DFT results

| compound | case | theory | remark | bond dissociation energy at 0 K [eV] |
|---|---|---|---|---|
| the gas-phase dissociation WO2(OH) → WO2 + OH | - | PBE0-D3(BJ)//ωB97X-D3(BJ) | not checked against measurements | 5.28 |
| gas-phase dissociation GaMe2(NH3) → GaMe(NH3) + CH3 | - | r2SCAN-D4//ωB97X-D3(BJ) | not checked against measurements | 1.66 |
| splitting of a free SiClI2 molecule into neutral SiClI and I fragments | - | ωB97M-V//ωB97X-D3(BJ) | not checked against measurements | 1.29 |
| bond scission in a free SiF2(NH3) molecule to form SiF2 and NH3 | - | ωB97M-V//ωB97X-D3(BJ) | not checked against measurements | 0.62 |
| gas-phase dissociation HfH(NMe2)2 → HfH(NMe2) + NMe2 | - | ωB97M-V//ωB97X-D3(BJ) | not checked against measurements; the spin-orbit correction may lower a closed shell slightly too much | 3.93 |
| gas-phase dissociation GaCl3(NMe3) → GaCl2(NMe3) + Cl | - | PBE0-D3(BJ)//ωB97X-D3(BJ) | not checked against measurements | 4.48 |
| splitting of a free SnCl3(NH2) molecule into neutral SnCl2(NH2) and Cl fragments | - | r2SCAN-D4//ωB97X-D3(BJ) | not checked against measurements | 3.47 |
| the gas-phase dissociation Al(CH2SiMe3)Cl2 → Al(CH2SiMe3)Cl + Cl | - | r2SCAN-D4//ωB97X-D3(BJ) | not checked against measurements | 5.03 |
| the gas-phase dissociation AsO(OH) → As(OH) + O | - | ωB97M-V//ωB97X-D3(BJ) | not checked against measurements | 5.56 |
| gas-phase dissociation GeH3(SMe) → GeH2(SMe) + H | - | B2GP-PLYP-D3(BJ)//ωB97X-D3(BJ) | not checked against measurements | 3.35 |
| gas-phase dissociation Nb(NEt2)2 → Nb(NEt2) + NEt2 | - | B2GP-PLYP-D3(BJ)//ωB97X-D3(BJ) | not checked against measurements | 3.84 |
| splitting of a free MoO2H2 molecule into neutral MoO2H and H fragments | - | r2SCAN-D4//ωB97X-D3(BJ) | not checked against measurements | 2.99 |
| splitting of a free RuCl(CO)4 molecule into neutral Ru(CO)4 and Cl fragments | - | ωB97M-V//ωB97X-D3(BJ) | not checked against measurements | 2.94 |
| the gas-phase dissociation GeHI → GeI + H | - | PBE0-D3(BJ)//ωB97X-D3(BJ) | not checked against measurements | 2.63 |
| gas-phase dissociation MgH(OiPr) → MgH + OiPr | - | r2SCAN-D4//ωB97X-D3(BJ) | not checked against measurements | 3.95 |
| splitting of a free ZnCl2(C2H4) molecule into neutral ZnCl(C2H4) and Cl fragments | - | B2GP-PLYP-D3(BJ)//ωB97X-D3(BJ) | not checked against measurements | 4.19 |
| gas-phase dissociation Zr(NEt2)4 → Zr(NEt2)3 + NEt2 | - | B2GP-PLYP-D3(BJ)//ωB97X-D3(BJ) | not checked against measurements | 3.92 |
| gas-phase dissociation Ru(MeCp)(NH2) → Ru(MeCp) + NH2 | - | ωB97M-V//ωB97X-D3(BJ) | not checked against measurements | 3.94 |
| the gas-phase dissociation Rh(chd) → Rh + chd | chd: 1,3-cyclohexadiene | PBE0-D3(BJ)//ωB97X-D3(BJ) | not checked against measurements; a ground state's spin is unsure; an atom's spin-orbit lowering may be too small | 1.96 |
| gas-phase dissociation RhCp(NMe3) → Rh(NMe3) + Cp | - | PBE0-D3(BJ)//ωB97X-D3(BJ) | not checked against measurements | 3.45 |
| the gas-phase dissociation CH3CF3 → CH3CF2 + F | parent molecule: 1,1,1-trifluoroethane | CCSD(T)//ωB97X-D3(BJ) | not checked against measurements | 5.45 |
| bond scission in a free SiH(OH)2 molecule to form SiH(OH) and OH | - | B2GP-PLYP-D3(BJ)//ωB97X-D3(BJ) | not checked against measurements | 3.98 |
| gas-phase dissociation GaMe2(AsH3) → GaMe(AsH3) + CH3 | - | ωB97M-V//ωB97X-D3(BJ) | not checked against measurements | 1.44 |
| splitting of a free AsOCl molecule into neutral AsO and Cl fragments | - | PBE0-D3(BJ)//ωB97X-D3(BJ) | not checked against measurements | 3.48 |
| gas-phase dissociation RuMeF → RuMe + F | - | ωB97M-V//ωB97X-D3(BJ) | not checked against measurements | 4.54 |
| gas-phase dissociation NEtMe → CH3CH2NCH2 + H | parent molecule: ethylmethylaminyl radical | ωB97M-V//ωB97X-D3(BJ) | not checked against measurements | 1.47 |
| gas-phase dissociation Nb(vinyl)F4 → NbF4 + C2H3 | - | B2GP-PLYP-D3(BJ)//ωB97X-D3(BJ) | not checked against measurements | 2.80 |
| splitting of a free H2CN molecule into neutral HCN and H fragments | parent molecule: methaniminyl radical | ωB97M-V//ωB97X-D3(BJ) | not checked against measurements | 1.14 |
| splitting of a free WI2 molecule into neutral WI and I fragments | - | ωB97M-V//ωB97X-D3(BJ) | not checked against measurements | 3.11 |
| splitting of a free MoO2ClBr molecule into neutral MoOClBr and O fragments | - | ωB97M-V//ωB97X-D3(BJ) | not checked against measurements; unsure, as CCSD(T) disagrees | 5.73 |
| bond scission in a free Fe(C2H4)(CO)4 molecule to form Fe(C2H4)(CO)3 and CO | - | B2GP-PLYP-D3(BJ)//ωB97X-D3(BJ) | not checked against measurements; the double hybrid and the other functionals disagree; a ground state's spin is unsure; spin-contaminated | 3.40 |
| splitting of a free CuF(OH) molecule into neutral Cu(OH) and F fragments | - | B2GP-PLYP-D3(BJ)//ωB97X-D3(BJ) | not checked against measurements; the double hybrid and the other functionals disagree | 3.21 |